DFT results

Calculations on the (001) surface of Co24TaSe50 (C2/m) (no spin) with r²SCAN+rVV10 yield a surface energy of 0.69 J/m². With r2SCAN meta-GGA, we obtain for the (11-26) surface of AgSbO3 (R-3c, no. 167) a surface energy of 1.02 J/m². With r2SCAN meta-GGA, we obtain for the (101) surface of LiTlSe2 (I-42d, no. 122) a surface energy of 0.40 J/m². With r2SCAN meta-GGA, we obtain for the (01-15) surface of LiAlTi2O6 (R3, no. 146) a surface energy of 1.37 J/m². Calculations on the (20-21) surface of ReAu5Bi6Sb6 (P-3, no. 147) with r2SCAN meta-GGA (remark: perhaps lowered by a distortion) yield a surface energy of 0.50 J/m². Calculations on the (20-1) surface of Hg2Zn2TeSe3 (C2, no. 5) with r²SCAN+rVV10 yield a surface energy of 0.39 J/m². With r²SCAN+rVV10, we obtain for the (310) surface of Ge3Se4Br4 (P-42m, no. 111) (remark: perhaps lowered by a distortion) a surface energy of 0.08 J/m². Calculations on the (210) surface of LaY7N8 (Fm-3m) with r2SCAN meta-GGA yield a surface energy of 1.55 J/m².